DFT results

DFT (r2SCAN) gives GaP (F-43m) with C replacing 3.12% of the P atoms (7.7×10²⁰ cm⁻³) (periodic array of neutral dopants, at the undoped r2SCAN lattice, no spin-orbit coupling) (remark: not checked against measurements) a Fermi level below the valence band edge (undoped host with as many holes in jellium) of 0.215 eV.
TASK on r2SCAN geometries predicts that the Fd-3m germanium host with zinc impurities at 3.12% occupancy of the Ge site (1.4×10²¹ cm⁻³) (periodic array of neutral dopants, at the undoped r2SCAN lattice, no spin-orbit coupling, conduction band edge taken at L) (remark: not checked against measurements) has a Fermi level below the valence band edge (undoped host with as many holes in jellium) of 0.791 eV.
DFT (r2SCAN) predicts that B-doped Si3Ge (P-4m2, 1.04% of Si sites substituted, 3.8×10²⁰ cm⁻³) (ordered alloy, periodic array of neutral dopants, site beside 4 Si, at the undoped r2SCAN lattice, site symmetry -42m, no spin-orbit coupling) (remark: not checked against measurements; another form is close in energy, and other methods may prefer it) has a Fermi level below the valence band edge of 0.186 eV and a Fermi level below the conduction band edge of 0.711 eV.
TASK on r2SCAN geometries predicts that heavily doped Si (Fd-3m) with Be substituting for 1.56% of the host atoms (7.7×10²⁰ cm⁻³) (periodic array of neutral dopants, at the undoped r2SCAN lattice, no spin-orbit coupling) (remark: not checked against measurements) has a Fermi level below the valence band edge (undoped host with as many holes in jellium) of 0.444 eV.
LAK on r2SCAN geometries predicts that Ga-doped Si3Ge (P-4m2, 1.56% of Ge sites substituted, 1.9×10²⁰ cm⁻³) (ordered alloy, periodic array of neutral dopants, at the undoped r2SCAN lattice, no spin-orbit coupling) (remark: not checked against measurements) has a Fermi level below the valence band edge (undoped host with as many holes in rigid bands) of 0.120 eV and a density of states at the Fermi level (undoped host with as many holes in rigid bands) of 2.6e+21 per eV per cm³.
TASK on r2SCAN geometries gives InSb (F-43m) with Hg on 3.12% of the In sites (4.5×10²⁰ cm⁻³) (periodic array of neutral dopants, at the undoped r2SCAN+rVV10 lattice, no spin-orbit coupling) (remark: not checked against measurements) a Fermi level below the valence band edge of 0.202 eV and a Fermi level below the conduction band edge of 0.541 eV.
r2SCAN on r2SCAN+rVV10 geometries predicts that As-doped γ-InSe (space group R3m), 3.12% As on the Se sublattice, 5.3×10²⁰ cm⁻³ (bulk layered crystal, periodic array of neutral dopants, site beside 3 In (in its layer's lower half, along z), at the undoped r2SCAN+rVV10 lattice, site symmetry 3m, no spin-orbit coupling) (remark: not checked against measurements; another form is close in energy, and other methods may prefer it) has a Fermi level below the valence band edge (undoped host with as many holes in rigid bands) of 0.312 eV and a density of states at the Fermi level (undoped host with as many holes in rigid bands) of 2.9e+21 per eV per cm³.
DFT (r2SCAN) predicts that Si-substituted GaAlAs2 (P-4m2, 6.25% of the As sublattice, dopant concentration 1.4×10²¹ cm⁻³) (ordered alloy, periodic array of neutral dopants, at the undoped r2SCAN lattice, no spin-orbit coupling) (remark: not checked against measurements) has a Fermi level below the valence band edge of 0.234 eV and a Fermi level below the conduction band edge of 1.594 eV.
TASK on r2SCAN geometries gives Mg-substituted GaAlAs2 (P-4m2, 12.5% of the Al sublattice, dopant concentration 1.4×10²¹ cm⁻³) (ordered alloy, periodic array of neutral dopants, at the undoped r2SCAN lattice, no spin-orbit coupling) (remark: not checked against measurements) a Fermi level below the valence band edge of 0.252 eV and a Fermi level below the conduction band edge of 2.212 eV.
TASK on r2SCAN geometries gives CdTe (F-43m) with N on 3.12% of the Te sites (4.5×10²⁰ cm⁻³) (periodic array of neutral dopants, at the undoped r2SCAN+rVV10 lattice, no spin-orbit coupling) (remark: not checked against measurements) a Fermi level below the valence band edge (undoped host with as many holes in rigid bands) of 0.127 eV and a density of states at the Fermi level (undoped host with as many holes in rigid bands) of 5.4e+21 per eV per cm³.
TASK on r2SCAN geometries gives AlP (F-43m) with Cd on 6.25% of the Al sites (1.5×10²¹ cm⁻³) (periodic array of neutral dopants, at the undoped r2SCAN lattice, no spin-orbit coupling) (remark: not checked against measurements) a Fermi level below the valence band edge of 0.157 eV and a Fermi level below the conduction band edge of 2.530 eV.
TASK on r2SCAN geometries gives SiGe (F-43m) with Zn replacing 3.12% of the Ge atoms (7.3×10²⁰ cm⁻³) (ordered alloy, periodic array of neutral dopants, at the undoped r2SCAN lattice, no spin-orbit coupling) (remark: not checked against measurements) a Fermi level below the valence band edge (undoped host with as many holes in rigid bands) of 0.501 eV and a density of states at the Fermi level (undoped host with as many holes in rigid bands) of 5e+21 per eV per cm³.